Computed values

Cu₂MnSiS₄ (No. 121) by SCAN (remark: doubtful: it includes the strain energy of another functional's geometry) → formation energy per atom -0.7 eV atom⁻¹
TaPtSi (Pnma) by HSE06 → formation energy per atom -0.9 eV atom⁻¹
α-zinc orthovanadate by SCAN+rVV10 (remark: doubtful: it includes the strain energy of another functional's geometry) → formation energy per atom -2.2 eV atom⁻¹
Sr₂PdZn (No. 160) by r2SCAN → formation energy per atom -0.5 eV atom⁻¹
Cd₃InGaO₆ (No. 160) by MACE-MPA-0+D3(BJ) (machine-learned potential) → formation energy per atom -1.5 eV atom⁻¹
Zr₄VN₄ (No. 87) by MS-PBEl (remark: doubtful: it includes the strain energy of another functional's geometry) → formation energy per atom -1.4 eV atom⁻¹
Sr₄CaO₅ (No. 87) by vdW-DF (remark: doubtful: it includes the strain energy of another functional's geometry) → formation energy per atom -3.1 eV atom⁻¹
Ca3SO5 (Imm2) by RPA@r2SCAN → formation energy per atom -2.1 eV atom⁻¹
LiTlZnSe2 (C2/m) by MACE-MPA-0 (machine-learned potential) → formation energy per atom -0.8 eV atom⁻¹
Ni₃AgSn₃ (No. 8) by PET-OMat-S (machine-learned potential) → formation energy per atom -0.1 eV atom⁻¹
HfTiZr₈In₂ (No. 12) by r2SCAN+SOC → formation energy per atom -0.1 eV atom⁻¹
Sn₄PtS₈Se₂ (No. 8) by r2SCAN+D3(BJ) → formation energy per atom -0.6 eV atom⁻¹
Co₂Ga₂Sn (No. 164) by PBEsol → formation energy per atom -0.2 eV atom⁻¹
Ti₃Ir₂NiSi₃ (No. 189) by HSE06 → formation energy per atom -0.9 eV atom⁻¹
Zn3AsPO8 (P1) by r2SCAN+D3(BJ) → formation energy per atom -1.8 eV atom⁻¹
Hf₃Ir₂PdZnIn₂ (No. 38) by PBEsol → formation energy per atom -0.7 eV atom⁻¹
Mg3CdZnS3Se2 (Cm) by PBEsol → formation energy per atom -1.1 eV atom⁻¹
CuNi₂AlTe₄ (No. 82) by PBEsol → formation energy per atom -0.1 eV atom⁻¹
YRhPdZn (No. 216) by HSE06 (remark: doubtful: it includes the strain energy of another functional's geometry) → formation energy per atom -0.9 eV atom⁻¹
VMoB₂ (No. 26) by SCAN+rVV10 → formation energy per atom -0.7 eV atom⁻¹
B₃P₂As (No. 156) by LDA (remark: doubtful: it includes the strain energy of another functional's geometry) → formation energy per atom -0.3 eV atom⁻¹
Pb₂ZrSnO₆ (No. 146) by HSE06 → formation energy per atom -2.0 eV atom⁻¹
ScVFe2 (P4/mmm) by PBEsol → formation energy per atom -0.2 eV atom⁻¹
AuGa₂ (No. 225) by PET-MAD-S 1.6 (machine-learned potential) → formation energy per atom -0.2 eV atom⁻¹
CaLaZn (I4mm) by SevenNet-l3i5 (machine-learned potential) → formation energy per atom -0.2 eV atom⁻¹
In2BSb3 (I-4m2) by HSE06 (remark: doubtful: it includes the strain energy of another functional's geometry) → formation energy per atom 0.2 eV atom⁻¹
V₃Si₅Ge (No. 5) by r2SCAN → formation energy per atom -0.4 eV atom⁻¹
Ba₄Pd₈As₄BiSb₃ (No. 38) by r2SCAN → formation energy per atom -0.8 eV atom⁻¹
Lu₃InO₆ (No. 148) by PBEsol → formation energy per atom -3.1 eV atom⁻¹
PtSnTe (No. 29) by HSE06 (remark: doubtful: it includes the strain energy of another functional's geometry) → formation energy per atom -0.7 eV atom⁻¹
HfV₂P (No. 63) by HSE06 (remark: doubtful: it includes the strain energy of another functional's geometry) → formation energy per atom -0.9 eV atom⁻¹
YRh₂Zn₄ (No. 136) by r2SCAN+SOC (remark: doubtful: it includes the strain energy of another functional's geometry) → formation energy per atom -0.5 eV atom⁻¹